Computed values

r2SCAN gives a Ga atom (bonded to 4 O; 3.99 Å from the defect) at interstitial H (charge -1; as H on metal; nearest metals Ga at 1.7 Å, In at 1.9 Å, In at 2.9 Å, In at 3.2 Å and Ga at 3.6 Å) in amorphous indium gallium oxide with an atomic In:Ga ratio of 2:1 (remark: such values missed their lab check; a learned potential made the glass; usually not the lowest form at this charge) a ⁷¹Ga QCC (C_Q) of 13.2 MHz and an EFG asymmetry parameter η of 0.64.

HSE06 gives the point defect Ta(i) in GaAs (charge +1, spin 1, about C3v symmetry, nucleus: As with 4 Ga at 2.45 to 2.59 Å and 1 Ta at 2.89 Å, 2.89 Å from the atom with the most spin, mean of 3 alike) a ⁷⁵As nuclear quadrupole coupling constant of 46.0 MHz, an EFG asymmetry parameter η of 0.60, a Voronoi atomic spin population ρ of 0.037 electrons, a site-projected net spin of s character (PAW sphere) of -0.001 electrons, a p-orbital spin population in the atom's PAW sphere of 0.003 electrons and a d-orbital spin population in the atom's PAW sphere of 0.003 electrons.

rev-vdW-DF2 gives substitutional Ti at the Ni site 1.4 Å below the Al-terminated NiAl(100) surface (remark: this method missed its lab check on pure metals; metastable, as a structure with a displaced host atom lies lower) an energy change on moving the impurity to this site from an equivalent site 4.3 Å below the surface of -0.68 eV.

r²SCAN+rVV10 predicts that a freestanding ZrO2 membrane with (100) faces and 6 cation layers, derived from the antipolar orthorhombic Pbca polymorph (Miller indices referred to a 10.1 × 5.3 × 5.1 Å cell, 2 NH3 adsorbed per 27 Å² surface cell on each side) (remark: not checked against measurements; the bare film is only metastable; sensitive to the arrangement of H) has a Δ(E_vac − E_VBM) relative to the bare film (bulk VBM, mean of the two faces) of -3.12 eV.

LDA predicts that o-ZrO2 (Pca2₁, polar) with 3.12% of O sites vacant and uncompensated (sharing the in-plane lattice of the polar phase's (001) film at +2% biaxial strain, in the orientation where its own energy is lowest, Zr32O62 computational cell) (remark: not checked against measurements) has an energy relative to the polar orthorhombic Pca2_1 film of -3.0 meV per formula unit.

HSE06 on r²SCAN geometries gives Hf-doped α-Ga2O3 (R-3c) with 6.25% of the Ga sites substituted (2.6×10²¹ cm⁻³) (periodically doped with neutral impurities, r2SCAN cell parameters from before doping, excluding SOC) (remark: not checked against measurements) a Fermi level relative to the conduction band minimum in the rigid-band model of the undoped host with the same number of electrons of 1.841 eV and a N(EF) of the undoped host with rigid bands filled to the same electron concentration of 2.9e+21 per eV per cm³.

HSE06 predicts that the (In(Zn)–Va(Se)) defect complex in ZnSe (energetically preferred configuration in each charge state) (remark: the pair may not be bound; not checked against measurements) has a relaxation volume of the defect with charge +3, electron chemical potential at the VBM of 41.2 Å³, a relaxation volume of the defect with charge +3, electron chemical potential at the CBM of 75.9 Å³, a change in formation energy per unit tensile biaxial strain in the (001) plane for charge state +3 with the Fermi level at the valence band maximum of -136 meV/%, a strain derivative of the defect formation energy for uniaxial stress along [110] (tensile strain positive), charge state +3, EF at the VBM, minimum over defect orientations of -69 meV/% and a max. dE_f/dε over orientations (uniaxial stress ∥ [110], tensile ε > 0, q = +3, EF = E_VBM) of -67 meV/%.

r2SCAN predicts that an O atom (bonded to 3 In and 1 Zn; 2.87 Å from the defect) at interstitial H (charge +1; as a hydroxyl; nearest metals Zn at 2.4 Å, In at 2.5 Å, Zn at 2.5 Å, In at 2.9 Å and Zn at 3.1 Å) in amorphous indium zinc oxide with an atomic In:Zn ratio of 2:1 (remark: not checked against measurements; a learned potential made the glass; without the cell's charged background, about 0.2 eV higher per unit of positive charge; with the core hole its sign may differ) has an O 1s binding energy shift without final-state effects, relative to the O average in the defect-free film of -0.65 eV and an initial-state contribution to the O 1s binding energy shift, referenced to the same atom with no defect present of -0.04 eV.

r²SCAN on r²SCAN+rVV10 geometries gives one He atom in Hf2Si2O5N2 glass (at one cell's bottleneck, in a ring of 2 Hf, 2 Si, 2 N and 2 O atoms, centred 1.84 Å from the nearest atom of the undisturbed glass, closest contact He to O 2.06 Å) (remark: not checked against measurements; a learned potential made the glass) an ETS − E_gas for permeation (TS: highest point of the easiest path through the glass, gas: free-gas reference state) of 1.71 eV.

transition-state theory with Eckart tunneling on ωB97M-V//ωB97X-D3(BJ) gives the gas-phase reaction SiHCl(OCH3)2 + CH3OH → SiH(OCH3)3 + HCl (remark: this method missed its lab check on rates) a log10 P_rxn (per collision, T = 100 °C, high-pressure limit) of -12.9, a log10 P_rxn (per collision, T = 200 °C, high-pressure limit) of -11.4, a log10 P_rxn (per collision, T = 300 °C, high-pressure limit) of -10.4 and a log10 P_rxn (per collision, T = 400 °C, high-pressure limit) of -9.7.

r2SCAN predicts that an O atom (bonded to 1 In and 3 Zn; 3.22 Å from the defect) at an O vacancy holding two H (charge +2; as one H on metal and a hydroxyl; the missing O was bonded to 2 In and 1 Zn; nearest metals Zn at 1.9 Å, In at 2.0 Å, In at 2.0 Å, In at 3.2 Å and Zn at 3.9 Å) in amorphous indium zinc oxide with an atomic In:Zn ratio of 1:2 (remark: such values missed their lab check; a learned potential made the glass) has a nuclear quadrupole coupling constant C_Q of ¹⁷O of -3.28 MHz and an EFG asymmetry parameter η of 0.61.

r²SCAN+rVV10//rev-vdW-DF2 predicts that BH2 adsorbed on Ir(211) precovered with 1.6 acac per nm² (1.82 nm² cell, acac: acetylacetonate) (remark: the same calculation in rev-vdW-DF2 missed its lab check on clean surfaces; the layer rearranges into a lower form than its reference; an adsorbed state may be short-lived; the search may have missed a lower arrangement of the layer; the clean surface's cell may differ in width) has a change in E_ads with respect to the pristine surface (positive = less strongly bound) of 0.10 eV.